Computed values

SrFeF5 in P2_1/c by r2SCAN+U → avg. Bader vol. (Sr) 17.0 Å^3, avg. Bader vol. (Fe) 7.3 Å^3, avg. Bader vol. (F) 16.7 Å^3
C6H4Cl2CoN2 in Pnma by r2SCAN+rVV10 → μ_0M_s 0.17 T